Computed values

Task: estimate the TASK result for ordered AlP₀.₄As₀.₄Sb₀.₂ (11-20) in R3m (8.0 Å slab).
Answer: ionization potential 5.43 eV

Q: What does HISS give for MnP-type PdGe (110) (9.1 Å slab)?
A: The DOS within ~0.2 eV of EF is 0.238 states/eV per atom.